DFT results

Ba8Zn2In3 (P2/m)
functional: DFT (r2SCAN)
largest sphere-integrated spin magnetic moment: 0.06 μB

yttrium iron boride (YFe₂B₆) (Immm, orthorhombic)
functional: DFT (r2SCAN)
largest sphere-integrated spin magnetic moment: 1.52 μB

gallium chromium sulfide (GaCrS₃) (Pnma, orthorhombic)
functional: DFT (r2SCAN)
largest sphere-integrated spin magnetic moment: 2.78 μB
average spin splitting in the highest 1 eV of occupied states: 0.011 eV
average spin splitting in the lowest 1 eV of unoccupied states: 0.009 eV
min E(other magnetic orders) − min E(altermagnetic orders): 2.8 meV per magnetic atom

SrCoZn₃ intermetallic (Pm3̄m, cubic)
functional: DFT (r2SCAN)
largest sphere-integrated spin magnetic moment: 1.07 μB

nickel indium gallium oxide (NiInGaO₄) (Imma, orthorhombic)
functional: r2SCAN+U
largest sphere-integrated spin magnetic moment: 1.70 μB
min E(other magnetic orders) − min E(altermagnetic orders): -9.8 meV per magnetic atom

cesium silver copper fluoride (Cs₃Ag₂CuF₉) (C2/m, monoclinic)
functional: r2SCAN+U
largest sphere-integrated spin magnetic moment: 0.80 μB

lithium copper ruthenium oxide (LiCu₃Ru₂O₆) (C2/m, monoclinic)
functional: DFT (r2SCAN)
largest sphere-integrated spin magnetic moment: 1.13 μB

MnIn₂GeO₆ (R3, rhombohedral)
functional: r2SCAN+U
largest sphere-integrated spin magnetic moment: 4.15 μB

Cs₂RuTe₃O₁₂ (R3̄m, rhombohedral)
functional: DFT (r2SCAN)
largest sphere-integrated spin magnetic moment: 1.14 μB

gadolinium niobium oxide (GdNbO₄) (C2/c, monoclinic)
functional: DFT (r2SCAN)
largest sphere-integrated spin magnetic moment: 6.88 μB

KNa2FeO3 (Pnma)
functional: r2SCAN+U
largest sphere-integrated spin magnetic moment: 3.65 μB
min E(other magnetic orders) − min E(altermagnetic orders): -157 meV per magnetic atom

Yb2VF8 (P-1)
functional: r2SCAN+U
largest sphere-integrated spin magnetic moment: 1.57 μB

Ti₃V₂Ga₃ intermetallic (Immm, orthorhombic)
functional: DFT (r2SCAN)
largest sphere-integrated spin magnetic moment: 1.19 μB

protactinium plutonium oxide (PaPuO₆) (I4/m, tetragonal)
functional: DFT (r2SCAN)
largest sphere-integrated spin magnetic moment: 1.06 μB

Zr₅Co₄Pt intermetallic (P4/mmm, tetragonal)
functional: DFT (r2SCAN)
largest sphere-integrated spin magnetic moment: 1.61 μB

ZrW₂Mn₉ intermetallic (R3̄m, rhombohedral)
functional: DFT (r2SCAN)
largest sphere-integrated spin magnetic moment: 3.11 μB

rubidium gadolinium magnesium selenide (RbGdMgSe₃) (Cmcm, orthorhombic)
functional: r2SCAN+rVV10
largest sphere-integrated spin magnetic moment: 6.99 μB
min E(other magnetic orders) − min E(altermagnetic orders): -1.5 meV per magnetic atom

rubidium sodium neptunium sulfide (Rb₂NaNpS₄) (P2/m, monoclinic)
functional: r2SCAN+rVV10
largest sphere-integrated spin magnetic moment: 2.37 μB

Cr₅CoIr₆ intermetallic (Immm, orthorhombic)
functional: DFT (r2SCAN)
largest sphere-integrated spin magnetic moment: 2.63 μB

V5Cr4Al (P4/mmm)
functional: DFT (r2SCAN)
largest sphere-integrated spin magnetic moment: 1.70 μB

CH₆MnN₁₀ (P2₁/c, monoclinic)
functional: r2SCAN+rVV10
largest sphere-integrated spin magnetic moment: 4.03 μB
average spin splitting in the highest 1 eV of occupied states: 0.009 eV
average spin splitting in the lowest 1 eV of unoccupied states: 0.020 eV
min E(other magnetic orders) − min E(altermagnetic orders): 12 meV per magnetic atom

hafnium manganese aluminum silicide (Hf₃MnAl₃Si₂) (P6̄2m, hexagonal)
functional: DFT (r2SCAN)
largest sphere-integrated spin magnetic moment: 1.91 μB

Tl3Mg2USe6 (C2/m)
functional: r2SCAN+rVV10
largest sphere-integrated spin magnetic moment: 1.39 μB

Nb₆CoRu intermetallic (Pm3̄, cubic)
functional: DFT (r2SCAN)
largest sphere-integrated spin magnetic moment: 1.52 μB